Computed values

[r²SCAN ΔSCF] IGZO (InGaZnO4) in P2/m, missing Ga atom (VGa), Ga and Zn ordered in rows, charge -3, atom: O with 1 Ga at 1.80 Å and 2 Zn at 1.89 to 1.99 Å, 2.2 Å from the defect (remark: such values missed their lab check): core-level O 1s binding-energy shift (relative to the same site in the perfect crystal) = -2.08 eV, core-level O 1s binding-energy shift (relative to the mean over O's sites in the perfect crystal) = -1.82 eV, initial-state part of the O 1s shift (relative to the same site in the perfect crystal) = -2.12 eV, final-state (screening) part of the O 1s shift (relative to the same site in the perfect crystal) = 0.04 eV
[HSE06 ΔSCF on r²SCAN geometries] low quartz (silicon dioxide), Hf–vacancy complex (HfSi–VSi), charge 0, atom: O with 1 Si at 1.60 Å and 1 Hf at 2.05 Å, 1.7 Å from the defect (remark: such values missed their lab check): core-level O 1s binding-energy shift (relative to the perfect crystal) = -1.85 eV